DFT results

[DD-RSH-CAM] monoclinic tetraboron carbide in Cm, #8, Pd interstitial: nearest-neighbour Pd–B distance, charge state +2 = 1.96 Å, nearest-neighbour Pd–B distance, charge state +1 = 1.96 Å, nearest-neighbour Pd–B distance, charge state 0 = 1.99 Å, nearest-neighbour Pd–B distance, charge state -2 = 1.96 Å